compound	functional	optimally tuned short-range exact-exchange fraction [%]	spread Ω of the Wannier function used in the optimal tuning [Å²]
wurtsalt N2ZnZr	an optimally tuned hybrid (PBE-based)	16.8	1.87